Compound  Symmetry  Method  Result
AlIr₅Sc₆  Immm  r2SCAN  ε″ (interband, 3 eV) 8.1; ε″ (interband, 5 eV) 16
GaCa₂Ge  P2₁/m  r2SCAN  ε″ (interband, 0.5 eV) 3.4; ε″ (interband, 0.75 eV) 3.8; ε″ (interband, 1 eV) 7.0; ε″ (interband, 1.25 eV) 8.6; ε″ (interband, 1.5 eV) 13; ε″ (interband, 2 eV) 17
AlCa₃Si₃  C2/m  r2SCAN  ε″ (interband, 3 eV) 16; ε″ (interband, 5 eV) 6.6
Y2Au6Ga  P-3m1  r2SCAN  ε″ (interband, 0.5 eV) 92; ε″ (interband, 0.75 eV) 82; ε″ (interband, 1 eV) 53; ε″ (interband, 1.25 eV) 33; ε″ (interband, 1.5 eV) 24; ε″ (interband, 2 eV) 17
Ga₆Cu₆Sc  Immm  r2SCAN  ε″ (interband, 0.5 eV) 68; ε″ (interband, 0.75 eV) 46; ε″ (interband, 1 eV) 40; ε″ (interband, 1.25 eV) 32; ε″ (interband, 1.5 eV) 28; ε″ (interband, 2 eV) 24
IrLa₄S₃  Cmmm  r2SCAN+rVV10  ε″ (interband, 3 eV) 8.1; ε″ (interband, 5 eV) 6.6
TaCr2  P63/mmc  r2SCAN  ε″ (interband, 0.5 eV) 66; ε″ (interband, 0.75 eV) 64; ε″ (interband, 1 eV) 38; ε″ (interband, 1.25 eV) 32; ε″ (interband, 1.5 eV) 34; ε″ (interband, 2 eV) 39
In2As  P-3m1  r2SCAN+rVV10  ε″ (interband, 0.5 eV) 4.8; ε″ (interband, 0.75 eV) 12; ε″ (interband, 1 eV) 20; ε″ (interband, 1.25 eV) 20; ε″ (interband, 1.5 eV) 29; ε″ (interband, 2 eV) 36
TaNi2Te2  Pnma  r2SCAN+rVV10  ε″ (interband, 3 eV) 15; ε″ (interband, 5 eV) 8.6
Rh₂MoW  Pmm2  r2SCAN  ε″ (interband, 3 eV) 29; ε″ (interband, 5 eV) 12
GaRh₅Y₆  Immm  r2SCAN  ε″ (interband, 0.5 eV) 83; ε″ (interband, 0.75 eV) 35; ε″ (interband, 1 eV) 25; ε″ (interband, 1.25 eV) 21; ε″ (interband, 1.5 eV) 14; ε″ (interband, 2 eV) 8.0
Pt₄La₃  R3̄  r2SCAN  ε″ (interband, 0.5 eV) 59; ε″ (interband, 0.75 eV) 36; ε″ (interband, 1 eV) 30; ε″ (interband, 1.25 eV) 25; ε″ (interband, 1.5 eV) 22; ε″ (interband, 2 eV) 21
AlPd₂Sc₂  C2/c  r2SCAN  ε″ (interband, 0.5 eV) 91; ε″ (interband, 0.75 eV) 55; ε″ (interband, 1 eV) 41; ε″ (interband, 1.25 eV) 32; ε″ (interband, 1.5 eV) 23; ε″ (interband, 2 eV) 13
Ni₂Y₅Si  I4/mcm  r2SCAN  ε″ (interband, 3 eV) 11; ε″ (interband, 5 eV) 6.3
Zn₅Mg₄  I4/mmm  r2SCAN  ε″ (interband, 0.5 eV) 143; ε″ (interband, 0.75 eV) 95; ε″ (interband, 1 eV) 61; ε″ (interband, 1.25 eV) 34; ε″ (interband, 1.5 eV) 25; ε″ (interband, 2 eV) 19
MgCoAl5  P4/mmm  r2SCAN  ε″ (interband, 3 eV) 22; ε″ (interband, 5 eV) 5.5
Sc6Zn2CO  Fm-3m  r2SCAN  ε″ (interband, 0.5 eV) 26; ε″ (interband, 0.75 eV) 20; ε″ (interband, 1 eV) 18; ε″ (interband, 1.25 eV) 15; ε″ (interband, 1.5 eV) 13; ε″ (interband, 2 eV) 15
Sc3Ag4Ge2  P-62m  r2SCAN  ε″ (interband, 3 eV) 9.5; ε″ (interband, 5 eV) 8.3
In₁₂Mg₁₇  I4̄3m  r2SCAN  ε″ (interband, 0.5 eV) 216; ε″ (interband, 0.75 eV) 137; ε″ (interband, 1 eV) 82; ε″ (interband, 1.25 eV) 64; ε″ (interband, 1.5 eV) 51; ε″ (interband, 2 eV) 23
V₈Nb₃Zr  P3m1  r2SCAN  ε″ (interband, 0.5 eV) 88; ε″ (interband, 0.75 eV) 59; ε″ (interband, 1 eV) 53; ε″ (interband, 1.25 eV) 45; ε″ (interband, 1.5 eV) 43; ε″ (interband, 2 eV) 37
InMgY₂C  P4/mmm  r2SCAN  ε″ (interband, 3 eV) 13; ε″ (interband, 5 eV) 6.1
SnAu₁₁Sr  C2/m  r2SCAN  ε″ (interband, 3 eV) 8.5; ε″ (interband, 5 eV) 4.9
Ir₂FeV  P4/mmm  r2SCAN  ε″ (interband, 0.5 eV) 54; ε″ (interband, 0.75 eV) 39; ε″ (interband, 1 eV) 34; ε″ (interband, 1.25 eV) 35; ε″ (interband, 1.5 eV) 44; ε″ (interband, 2 eV) 42
Ag₂Y₂Ca  P4/mbm  r2SCAN  ε″ (interband, 0.5 eV) 86; ε″ (interband, 0.75 eV) 48; ε″ (interband, 1 eV) 36; ε″ (interband, 1.25 eV) 24; ε″ (interband, 1.5 eV) 16; ε″ (interband, 2 eV) 8.9